{"compound": "zinc blende ZnO with Na on 25% of the cation sites and Al on 25% of the cation sites", "system": "stress-free, one quasi-random Zn24Na12Al12O48 cell", "method": "r²SCAN+rVV10", "remark": "not checked against measurements", "lattice constant a [Å]": 4.571}